Simulation summary

bare Nb(110) substrate, ordered monolayer of the amine C8H19N (R-NH2 → RNH2*, R = octyl), grafting density 4.34 molecules/nm², 1 per simulation cell by rev-vdW-DF2 (remark: this kind of calculation missed its lab check) → ML thickness (top atom of uncoated substrate to top atom of film, leaving out H) 11.1 Å
bare tetragonal W2N(001), of the β-Mo2N type, ordered monolayer of the carboxylic acid C5H10O2 (R-COOH → RCOO* + ½ H2, R = butyl), 5.46 molecules per nm², 1 per cell by rev-vdW-DF2 (remark: this kind of calculation missed its lab check) → ML thickness (top atom of uncoated substrate to top atom of film, leaving out H) 7.0 Å
bare Cu(100) substrate, ordered monolayer of the thiol C7H8S (R-SH → RS* + ½ H2, R = benzyl), grafting density 4.51 molecules/nm², 2 per simulation cell by rev-vdW-DF2 (remark: this kind of calculation missed its lab check; without the metal adatoms that real thiolates bind) → ML thickness (top atom of uncoated substrate to top atom of film, leaving out H) 6.5 Å
bare α-Al2O3(1-102), ordered monolayer of the carboxylic acid C9H18O2 (R-COOH → RCOO* + H*, R = octyl, H* on a surface anion), 4.11 molecules per nm², 1 per cell by rev-vdW-DF2 (remark: this kind of calculation missed its lab check) → ML thickness (top atom of uncoated substrate to top atom of film, leaving out H) 9.2 Å
bare Ir(111) substrate, ordered monolayer of the alcohol C12H26O (R-OH → RO* + ½ H2, R = dodecyl), grafting density 4.49 molecules/nm², 2 per simulation cell by rev-vdW-DF2 (remark: this kind of calculation missed its lab check) → ML thickness (top atom of uncoated substrate to top atom of film, leaving out H) 13.8 Å
bare Ta(110) substrate, ordered monolayer of the thiol C11H25NS (R-SH → RS* + ½ H2, R = 11-aminoundecyl), grafting density 3.72 molecules/nm², 2 per simulation cell by rev-vdW-DF2 (remark: this kind of calculation missed its lab check) → ML thickness (top atom of uncoated substrate to top atom of film, leaving out H) 12.2 Å
bare GaN(10-10), ordered monolayer of the thiol C10H5F17S (R-SH → RS* + H*, R = 1H,1H,2H,2H-perfluorodecyl, H* on a surface anion), 2.03 molecules per nm², 1 per cell by rev-vdW-DF2 (remark: this kind of calculation missed its lab check) → ML thickness (top atom of uncoated substrate to top atom of film, leaving out H) 9.1 Å
bare Co(0001) substrate, ordered monolayer of the carboxylic acid C12H22O2 (R-COOH → RCOO* + ½ H2, R = undec-10-enyl), grafting density 5.44 molecules/nm², 2 per simulation cell by rev-vdW-DF2 (remark: this kind of calculation missed its lab check) → ML thickness (top atom of uncoated substrate to top atom of film, leaving out H) 15.6 Å
bare Ti(0001) substrate, ordered monolayer of the phosphonic acid C10H6F17O3P (R-PO(OH)2 → RPO3H* + ½ H2, R = 1H,1H,2H,2H-perfluorodecyl), grafting density 3.37 molecules/nm², 1 per simulation cell by rev-vdW-DF2 (remark: this kind of calculation missed its lab check; r2SCAN+rVV10's magnetism here may be an artefact; a packing with broken molecules is lower, so the layer may not last; without spin, though the layer may be magnetic) → ML thickness (top atom of uncoated substrate to top atom of film, leaving out H) 14.3 Å
bare NiAl(110), ordered monolayer of the amine C12H27N (R-NH2 → RNH2*, R = dodecyl), 4.33 molecules per nm², 1 per cell by rev-vdW-DF2 (remark: this kind of calculation missed its lab check) → ML thickness (top atom of uncoated substrate to top atom of film, leaving out H) 14.0 Å
TiO₂(101) (anatase, clean surface), ordered monolayer of the phosphonic acid C11H26NO3P (R-PO(OH)2 → RPO3H* + H*, R = 11-aminoundecyl, H* on a surface anion), grafting density 5.17 molecules/nm², 2 per simulation cell by rev-vdW-DF2 (remark: this kind of calculation missed its lab check; protons moved, so the layer isn't quite the equation's product) → ML thickness (top atom of uncoated substrate to top atom of film, leaving out H) 16.5 Å
bare Pt(111), ordered monolayer of the phosphonic acid C18H39O3P (R-PO(OH)2 → RPO3H* + ½ H2, R = octadecyl), 4.28 molecules per nm², 2 per cell by rev-vdW-DF2 (remark: this kind of calculation missed its lab check) → ML thickness (top atom of uncoated substrate to top atom of film, leaving out H) 21.0 Å